{"compound": "tetragonal La2Rh2Pd4B", "space_group": "P4/mmm", "method": "DFT (r2SCAN)", "lanthanum 5d density of states at the Fermi energy per eV per lanthanum atom": 0.18, "lanthanum 4f density of states at the Fermi energy per eV per lanthanum atom": 0.023, "rhodium 4d density of states at the Fermi energy per eV per rhodium atom": 0.14, "palladium 4d density of states at the Fermi energy per eV per palladium atom": 0.060, "boron 2p density of states at the Fermi energy per eV per boron atom": 0.29}
{"compound": "triclinic Mg7Ir2Au2", "space_group": "P-1", "method": "DFT (r2SCAN)", "iridium 5d density of states at the Fermi energy per eV per iridium atom": 0.58, "gold 5d density of states at the Fermi energy per eV per gold atom": 0.042}
{"compound": "tetragonal Y4Pd15Sn", "space_group": "P4/mmm", "method": "DFT (r2SCAN)", "yttrium 4d density of states at the Fermi energy per eV per yttrium atom": 0.30, "palladium 4d density of states at the Fermi energy per eV per palladium atom": 0.12, "tin 5s density of states at the Fermi energy per eV per tin atom": 0.020, "tin 5p density of states at the Fermi energy per eV per tin atom": 0.27}
{"compound": "monoclinic Li2AuCd2", "space_group": "C2/m", "method": "DFT (r2SCAN)", "gold 5d density of states at the Fermi energy per eV per gold atom": 0.043, "cadmium 4d density of states at the Fermi energy per eV per cadmium atom": 0.006}
{"compound": "tetragonal Ag2Au4Sb", "space_group": "I4/mmm", "method": "DFT (r2SCAN)", "silver 4d density of states at the Fermi energy per eV per silver atom": 0.043, "gold 5d density of states at the Fermi energy per eV per gold atom": 0.096, "antimony 5s density of states at the Fermi energy per eV per antimony atom": 0.023, "antimony 5p density of states at the Fermi energy per eV per antimony atom": 0.60}
{"compound": "PtCu5", "space_group": "Cm", "method": "DFT (r2SCAN)", "platinum 5d density of states at the Fermi energy per eV per platinum atom": 0.34, "copper 3d density of states at the Fermi energy per eV per copper atom": 0.11}
{"compound": "LaScGa6", "space_group": "P4/mmm", "method": "DFT (r2SCAN)", "lanthanum 5d density of states at the Fermi energy per eV per lanthanum atom": 0.52, "lanthanum 4f density of states at the Fermi energy per eV per lanthanum atom": 0.15, "scandium 3d density of states at the Fermi energy per eV per scandium atom": 0.71, "gallium 4s density of states at the Fermi energy per eV per gallium atom": 0.092, "gallium 4p density of states at the Fermi energy per eV per gallium atom": 0.28}
{"compound": "rhombohedral LaAu9In2", "space_group": "R-3m", "method": "DFT (r2SCAN)", "lanthanum 5d density of states at the Fermi energy per eV per lanthanum atom": 0.91, "lanthanum 4f density of states at the Fermi energy per eV per lanthanum atom": 0.14, "gold 5d density of states at the Fermi energy per eV per gold atom": 0.11, "indium 5s density of states at the Fermi energy per eV per indium atom": 0.15, "indium 5p density of states at the Fermi energy per eV per indium atom": 0.52}
{"compound": "TiWNi6", "space_group": "P-6m2", "method": "DFT (r2SCAN)", "titanium 3d density of states at the Fermi energy per eV per titanium atom": 0.43, "tungsten 5d density of states at the Fermi energy per eV per tungsten atom": 0.66, "nickel 3d density of states at the Fermi energy per eV per nickel atom": 0.27}
{"compound": "TiRh5Zn2", "space_group": "I4/mmm", "method": "DFT (r2SCAN)", "titanium 3d density of states at the Fermi energy per eV per titanium atom": 0.44, "rhodium 4d density of states at the Fermi energy per eV per rhodium atom": 0.51, "zinc 3d density of states at the Fermi energy per eV per zinc atom": 0.014}
{"compound": "orthorhombic Nb3V", "space_group": "Cmcm", "method": "DFT (r2SCAN)", "niobium 4d density of states at the Fermi energy per eV per niobium atom": 0.89, "vanadium 3d density of states at the Fermi energy per eV per vanadium atom": 1.07}
{"compound": "Y8S7", "space_group": "Fm-3m", "method": "DFT (r2SCAN)", "yttrium 4d density of states at the Fermi energy per eV per yttrium atom": 0.85, "sulfur 3p density of states at the Fermi energy per eV per sulfur atom": 0.083}
{"compound": "Nd3Co3Ga", "space_group": "Cmcm", "method": "DFT (r2SCAN)", "neodymium 5d density of states at the Fermi energy per eV per neodymium atom": 0.64, "cobalt 3d density of states at the Fermi energy per eV per cobalt atom": 0.58, "gallium 4s density of states at the Fermi energy per eV per gallium atom": 0.040, "gallium 4p density of states at the Fermi energy per eV per gallium atom": 0.54}
{"compound": "cubic LaPd3S4", "space_group": "Pm-3n", "method": "DFT (r2SCAN)", "lanthanum 5d density of states at the Fermi energy per eV per lanthanum atom": 0.018, "lanthanum 4f density of states at the Fermi energy per eV per lanthanum atom": 0.080, "palladium 4d density of states at the Fermi energy per eV per palladium atom": 0.54, "sulfur 3p density of states at the Fermi energy per eV per sulfur atom": 0.31}
{"compound": "Tl3Pb2CeTe6", "space_group": "C2/m", "method": "r2SCAN+rVV10", "thallium 6s density of states at the Fermi energy per eV per thallium atom": 0.39, "thallium 6p density of states at the Fermi energy per eV per thallium atom": 0.040, "lead 6s density of states at the Fermi energy per eV per lead atom": 0.14, "lead 6p density of states at the Fermi energy per eV per lead atom": 0.066, "cerium 5d density of states at the Fermi energy per eV per cerium atom": 0.52, "cerium 4f density of states at the Fermi energy per eV per cerium atom": 1.31}
{"compound": "tetragonal Zr2SiSb3", "space_group": "P-4m2", "method": "DFT (r2SCAN)", "zirconium 4d density of states at the Fermi energy per eV per zirconium atom": 0.40, "silicon 3p density of states at the Fermi energy per eV per silicon atom": 0.11, "antimony 5s density of states at the Fermi energy per eV per antimony atom": 0.017, "antimony 5p density of states at the Fermi energy per eV per antimony atom": 0.17}